First-principles data

We ran DFT-HSE06 on Sb replacing Y (Sb_{Y}) in C-type Y2O3 (charge +1, spin 1/2, on the Y site with 6 O at a mean 2.28 Å, about C3 symmetry, nucleus: Y with 6 O at 2.27 to 2.31 Å, 5.3 Å from the atom with the most spin, mean of 3 alike) (remark: this charge is never the stable one; the isotropic part lacks core polarization) and found that its isotropic HFCC of ⁸⁹Y is -1.22 MHz and its axial component b of the ⁸⁹Y hyperfine tensor (where A∥ = a + 2b) is -0.05 MHz.